Computed values

With PET-OMat-S (machine-learned potential), we obtain for Ag$_{2}$SiS$_{2}$Te (space group Imm2) a V/N of 25.0 Å³/atom.

With SevenNet-l3i5 (machine-learned potential), we obtain for AgAuSc (space group I4mm) a V/N of 18.9 Å³/atom.